Simulation summary

Q: What does DFT (r2SCAN) give for Ag5SbO4Se (P4/nmm) (remark: doubtful: the gap is so narrow that the bands may be crossed or inverted)?
A: The calculated smallest direct gap is 0.445 eV.

Task: estimate the DFT (PBEsol) result for Ba2IrS6 (Fm-3m).
Answer: energy of formation -0.9 eV per atom

Q: What does DD-PBE0 give for LuTaO4 (I4_1/amd)?
A: The calculated band gap is 6.7 eV.

Task: estimate the LDA (VWN) result for Ba4Se3 (R-3m).
Answer: calculated band gap 0.0 eV

Q: What does DFT (PBEsol) give for AgZnIn2 (R-3m)?
A: The density of states within about 0.2 eV of the Fermi level is 0.321 states/eV per atom, the shear modulus (Hill average) is 17.45 GPa, the Young's modulus (Hill average) is 48.02 GPa, the elastic constant C11 is 71.04 GPa, the elastic constant C12 is 56.88 GPa and the elastic constant C13 is 51.91 GPa.

Q: What does WC give for AgCu (P4/mmm)?
A: The density of states within about 0.2 eV of the Fermi level is 0.294 states/eV per atom and the mean Fermi velocity is 9.889 10⁵ m/s.

Q: What does DFT (PBEsol) give for BaCaMn4As4 (Pm) ((001)-plane biaxial strain: +1%)?
A: The net moment is 0.0 μB per atom.

Q: What does evGW0@r²SCAN give for alpha-YSF (P4/nmm)?
A: The calculated smallest direct gap is 2.996 eV and the median energy of the optical transitions is 8.082 eV.

Q: What does rVV10 give for fcc Ar?
A: The Poisson's ratio (Hill average) is 0.283.
In the lab, it shows a Poisson's ratio of 0.261 (solid, 76.8 K, Hill average of single-crystal elastic constants).

Task: estimate the DFT (PBEsol) result for Mn2Fe2PtNi3 (I4mm).
Answer: elastic constant C13 162.1 GPa, elastic constant C33 348.8 GPa, elastic constant C44 150.2 GPa, largest spin moment on one atom 2.593 μB, Poisson's ratio (Hill average) 0.268 and longitudinal speed of sound in a polycrystal 5.732 km/s

Task: estimate the r²SCAN+D3(BJ) result for WSSe (P-6m2) (-0.5% biaxial strain in the (0001) plane).
Answer: lattice constant a 3.215 Å, lattice constant c 12.77 Å, density 8.568 g/cm³, mean distance to the nearest neighbour 2.465 Å, shortest distance from W to its first shell of neighbours 2.416 Å and longest distance from W to its first shell of neighbours 2.515 Å

Task: estimate the DFT (PBEsol) result for Pb4ZnS5 (I4) (remark: doubtful).
Answer: static permittivity 70

Q: What does DFT (PBEsol) give for HfMo5 (Cmmm)?
A: The volume is 16 Å³ per atom.

Q: What does SevenNet-l3i5 (machine-learned potential) give for Sr4In6O12S (I-43m)?
A: The longitudinal speed of sound in a polycrystal is 4.283 km/s, the transverse speed of sound in a polycrystal is 1.821 km/s and the elastic Debye temperature is 214.9 K.

Q: What does r²SCAN+rVV10 give for Si2C3 (Imm2)?
A: The volume is 10 Å³ per atom.

Task: estimate the DFT-LDA result for Hg2MgZnSe4 (Aem2) (remark: doubtful: it includes the strain energy of another functional's geometry).
Answer: energy relative to the I-4 order -1.796 meV/atom